crystal; symmetry; method; remark; d(log moment)/d(log volume); bulk modulus under hydrostatic loading [GPa]
LiSmEu2O4; Pnma; r2SCAN; 4f moments left out; 0.02; 101
Ba2LaIrO6; C2/m; r2SCAN; -; 0.08; 134
TaMnRuRh; F-43m; r2SCAN; -; 0.31; 231
Sc2VAl3; R-3m; r2SCAN; -; 1.02; 94.7
MnIr2Zn; Fm-3m; r2SCAN; -; 0.77; 231
YFeAl4; Pmma; r2SCAN; -; 3.95; 92.3
La6RuSb2; P-62m; r2SCAN+rVV10; -; 2.22; 50.3
DyCo2Ge2; I4/mmm; r2SCAN; 4f moments left out; 3.70; 124
Mn4Ni5Zn; P4/mmm; r2SCAN; -; 0.37; 155
Mg15Co; P-6m2; r2SCAN; -; 0.30; 41.5
HfNi2B4; Immm; r2SCAN; -; 5.55; 248
Mn2TiGa; P4/mmm; r2SCAN; -; 1.66; 105
NbCrGaC; P-6m2; r2SCAN; -; 1.35; 169
Zr2Mn3Fe; Ama2; r2SCAN; -; 1.44; 85.1
V4Ru5Ga; P4/mmm; r2SCAN; -; 4.15; 250
Ti5Sb3; Pnma; r2SCAN; -; 13.3; 92.6
CrTi2Se6; C2/m; r2SCAN+rVV10; -; 0.13; 30.7
Mn2Se2S; R-3m; r2SCAN+rVV10; -; 0.16; 37.7
Sr3Cu2IrO9; P-3m1; r2SCAN; -; -0.48; 151
CoRh2IrAl4; R-3m; r2SCAN; -; 2.44; 204
BaSc(AsO4)2; C2/m; r2SCAN; -; 0.26; 39.6
NiPt8; I4/mmm; r2SCAN; -; 1.42; 258
BaCa14Mg; Amm2; r2SCAN; -; 0.09; 17.0
VOs; Pm-3m; r2SCAN; -; 2.95; 293
ThMn2Si2; I4/mmm; r2SCAN; -; 0.91; 105
Mn2Fe2Co2GaAl; P-4m2; r2SCAN; -; 1.48; 130
Cu12As4S13; I-43m; r2SCAN; -; 1.45; 71.5
Ti2ZnAl; P4/mmm; r2SCAN; -; 0.72; 115
ScMn6GaSn5; P-6m2; r2SCAN; -; 0.95; 66.0
V12CuGe3; Pmmm; r2SCAN; -; 8.26; 165
Ti3VSe6; R-3; r2SCAN; -; 2.13; 55.7
Sr2CoO3Cl; P21/m; r2SCAN+U; -; 0.15; 65.7